Calculated properties

perovskite ScYO₃
functional: diffusion Monte Carlo on cohesion (with LDA's fixed nodes)
cohesive energy by diffusion Monte Carlo: 7.25 eV per atom

Mg₃Te₂Se (Cc)
functional: diffusion Monte Carlo on cohesion (with LDA's fixed nodes)
cohesive energy by diffusion Monte Carlo: 3.27 eV per atom

beta-Ca₂SiO₄ (P2₁/c)
functional: diffusion Monte Carlo on cohesion (with LDA's fixed nodes)
cohesive energy by diffusion Monte Carlo: 6.13 eV per atom

MgNa₂Cl₄ (Pbam)
functional: diffusion Monte Carlo on cohesion (with LDA's fixed nodes)
cohesive energy by diffusion Monte Carlo: 3.449 eV per atom

tetragonal CsN₃ (I4/mcm)
functional: diffusion Monte Carlo on cohesion (with LDA's fixed nodes)
cohesive energy by diffusion Monte Carlo: 3.86 eV per atom

LiCN (Pnma)
functional: diffusion Monte Carlo on cohesion (with LDA's fixed nodes)
cohesive energy by diffusion Monte Carlo: 5.04 eV per atom

tetragonal SiS₂ (I-42d)
functional: diffusion Monte Carlo on cohesion (with LDA's fixed nodes)
cohesive energy by diffusion Monte Carlo: 4.31 eV per atom
measured: SiS2 (Ibam): cohesive energy = 4.21 eV per atom (heats of formation)

Ca₂NBr (R-3m)
functional: diffusion Monte Carlo on cohesion (with LDA's fixed nodes)
cohesive energy by diffusion Monte Carlo: 4.07 eV per atom

ZnBaF₄ (Cmc2₁)
functional: diffusion Monte Carlo on cohesion (with LDA's fixed nodes)
cohesive energy by diffusion Monte Carlo: 4.52 eV per atom

Kurrol's salt (NaPO3) (P21/c)
functional: diffusion Monte Carlo on cohesion (with LDA's fixed nodes)
cohesive energy by diffusion Monte Carlo: 4.99 eV per atom

white P (P-1)
functional: diffusion Monte Carlo on cohesion (with LDA's fixed nodes)
cohesive energy by diffusion Monte Carlo: 3.20 eV per atom
measured: P (phase not stated): cohesive energy = 314.6 kJ/mol (enthalpy of atomization at 298 K)

(NH4)2(HSO4)(H2PO4) (P21)
functional: diffusion Monte Carlo on cohesion (with LDA's fixed nodes)
cohesive energy by diffusion Monte Carlo: 3.94 eV per atom

Na₈As₂Te (R-3m)
functional: diffusion Monte Carlo on cohesion (with LDA's fixed nodes)
cohesive energy by diffusion Monte Carlo: 2.25 eV per atom

beta-Y₂Si₂O₇ (C2/m)
functional: diffusion Monte Carlo on cohesion (with LDA's fixed nodes)
cohesive energy by diffusion Monte Carlo: 6.99 eV per atom

matlockite-type BaBrF
functional: diffusion Monte Carlo on cohesion (with LDA's fixed nodes)
cohesive energy by diffusion Monte Carlo: 4.88 eV per atom

AlSrBaSbO₆ (F-43m)
functional: diffusion Monte Carlo on cohesion (with LDA's fixed nodes)
cohesive energy by diffusion Monte Carlo: 5.374 eV per atom

YNaK₂F₆ (Fm-3m)
functional: diffusion Monte Carlo on cohesion (with LDA's fixed nodes)
cohesive energy by diffusion Monte Carlo: 4.86 eV per atom

SrLiPO₄ (P6₁)
functional: diffusion Monte Carlo on cohesion (with LDA's fixed nodes)
cohesive energy by diffusion Monte Carlo: 5.47 eV per atom

Al₂MgS₄ (Fd-3m)
functional: diffusion Monte Carlo on cohesion (with LDA's fixed nodes)
cohesive energy by diffusion Monte Carlo: 4.32 eV per atom

Sr₃Rb₂I₈ (R-3m)
functional: diffusion Monte Carlo on cohesion (with LDA's fixed nodes)
cohesive energy by diffusion Monte Carlo: 3.26 eV per atom

NaCl-type BaO
functional: diffusion Monte Carlo on cohesion (with LDA's fixed nodes)
cohesive energy by diffusion Monte Carlo: 5.10 eV per atom
measured: cohesive energy = 5.15 eV per atom (from formation heats)

wadsleyite (Mg₂SiO₄)
functional: diffusion Monte Carlo on cohesion (with LDA's fixed nodes)
cohesive energy by diffusion Monte Carlo: 5.792 eV per atom

Be₂MgTe₃ (Cc)
functional: diffusion Monte Carlo on cohesion (with LDA's fixed nodes)
cohesive energy by diffusion Monte Carlo: 3.26 eV per atom

weberite-type Ca₂Sb₂O₇
functional: diffusion Monte Carlo on cohesion (with LDA's fixed nodes)
cohesive energy by diffusion Monte Carlo: 5.02 eV per atom